With HLE17, we obtain for AuHf (space group Pmma) a density of states N(E) averaged over approximately E_F ± 0.2 eV of 1.184 states/eV per atom and a Fermi velocity averaged over the Fermi surface of 2.972 10⁵ m/s.
With r2SCAN+D3(BJ), we obtain for ordered YClI1.5Br0.5 (space group P1) a mean atomic volume of 39.0 Å3/atom.